compound	symmetry	experiment	functional	remark	calculated bandgap [eV]
BaSnS2	P21/c	band gap = 2.4 eV (monoclinic)	HSE06	-	2.38
Sb₂Se	P2₁/m, #11	-	HSE06	-	0.00
Zr₂Ti₃Ni₂	C2/m, #12	-	r2SCAN	-	0.00
VGa₂Al	I-4m2, #119	-	r2SCAN	-	0.00
PdPt₃Se₈	R-3m, #166	-	HSE06	-	0.13
Ca₂GeBr₆	P-31m, #162	-	HSE06	-	4.23
Rb₂CeU₃O₁₂	R-3m, #166	-	HSE06	-	3.56
Y3Ag3TeS8	R-3m	-	HSE06	-	2.22
AgMnScCl₆	P-31c, #163	-	HSE06	-	4.10
ZrTiCS	P-6m2, #187	-	r2SCAN	-	0.00
BaTh₂ZnP₄	Cmcm, #63	-	r2SCAN+rVV10	-	0.45
K3Ho2TmSe6	C2/m	-	HSE06	4f levels left out	2.74
Ce₂OsRhAs₂O₂	P-4m2, #115	-	HSE06	-	0.00
Li2BaCaP2	P-3m1	-	r2SCAN	-	1.06
NiMo₆Te₈	P1, #1	-	HSE06	-	0.00
Ti₂WIn	P4/mmm, #123	-	r2SCAN	-	0.00
zirconium tetrabromide (ZrBr₄)	P2/c, #13	-	HSE06	-	3.78
Zr4CoGe3	Pm	-	r2SCAN	-	0.00
Cs₂TlCrF₆	Fm-3m, #225	-	HSE06	-	5.73
barium tetrafluorostannate (BaSnF₄)	R-3m, #166	-	HSE06	-	4.88
Rh2Zn6Ga	C2/m	-	r2SCAN	-	0.00
hexagonal perovskite Ba₃MgSb₂O₉	-	-	GW (G₀W₀@r2SCAN)	-	5.57
Mn₃Se₂S₂	P-1, #2	-	HSE06	-	0.09
ordered La₃PTe₁.₅S₀.₅	C2/m, #12	-	HSE06	-	0.00